Calculated properties

## α-cristobalite SiO2(101) surface with 4.9 single silanol groups per nm², band of the rock of CH3 bonded to N (mixed with the rock of CH3 bonded to C; rock of CH2 bonded to C and N; the higher in wavenumber of 2 such; 3 modes per cell) at the reacting site after the step O-H* + Hf(NEtMe)4 → O-Hf(NEtMe)3* + HNEtMe, A_cell = 1.6 nm²
r2SCAN+rVV10 results
remark: the product may have lower forms
contribution of the assigned motion to the band: 30 %

## clean (2 × 1) Si(001) surface, band of the skeletal bend at C bonded to four Si (mixed with the motion of the slab's own bonds; symmetric Si-C stretch of C bonded to four Si; one mode per cell) at the reacting site after the step SiH2Cl2(g) → SiHCl2* + H* (at the two atoms of one dimer (bare Si and bare C)), A_cell = 2.4 nm²
r2SCAN+rVV10 results
remark: the product may have lower forms
contribution of the assigned motion to the band: 36 %

## Si3N4(0001) (β phase, clean surface), band of the scissor of CH2 bonded to C and N (mixed with the antisymmetric deformation of CH3 bonded to C; the higher in wavenumber of 2 such; one mode per cell) at the reacting site after the step Hf(NEtMe)4 → Hf(NEtMe)3* + NEtMe*, A_cell = 1.5 nm²
r2SCAN+rVV10 results
remark: the product may have lower forms
contribution of the assigned motion to the band: 53 %